First-principles data

## tetragonal rutile O2Sn, substitutional Ni impurity at the Sn site, charge -1, spin 3/2, about D2h symmetry, nucleus: Sn with 6 O at 2.06 to 2.07 Å, 5.74 Å from the atom with the most spin, mean of 8 alike
PBEsol on HSE06 geometries results
remark: the ground state is unsure; the isotropic part lacks core polarization
¹¹⁹Sn isotropic hyperfine parameter: -1.32 MHz
A_dip(¹¹⁹Sn) (A∥ = A_iso + 2A_dip): -0.14 MHz